DFT results

Task: estimate the r2SCAN+SOC result for a neutral Zr vacancy (next to 5 Te and 8 Zr) in Zr2Te (space group C2/m) (36-atom cell).
Answer: density of states within about 0.4 eV of the Fermi level 0.737 states/eV per atom